{"formula": "Y3Ir3Ga", "sg": "Cmcm", "xc": "DFT (r2SCAN)", "spectral reflectance R(λ) at 450 nm [%]": 44, "spectral reflectance R(λ) at 550 nm [%]": 49, "spectral reflectance R(λ) at 633 nm [%]": 56, "spectral reflectance R(λ) at 650 nm [%]": 57}
{"formula": "Ca4Pt", "sg": "Cmce", "xc": "r2SCAN+rVV10", "spectral reflectance R(λ) at 450 nm [%]": 61, "spectral reflectance R(λ) at 550 nm [%]": 66, "spectral reflectance R(λ) at 633 nm [%]": 69, "spectral reflectance R(λ) at 650 nm [%]": 69}
{"formula": "MnNi4Ir", "sg": "Cmmm", "xc": "DFT (r2SCAN)", "spectral reflectance R(λ) at 450 nm [%]": 62, "spectral reflectance R(λ) at 550 nm [%]": 66, "spectral reflectance R(λ) at 633 nm [%]": 65, "spectral reflectance R(λ) at 650 nm [%]": 65}
{"formula": "CaY3Pd4", "sg": "P4/mmm", "xc": "DFT (r2SCAN)", "spectral reflectance R(λ) at 450 nm [%]": 36, "spectral reflectance R(λ) at 550 nm [%]": 52, "spectral reflectance R(λ) at 633 nm [%]": 65, "spectral reflectance R(λ) at 650 nm [%]": 66}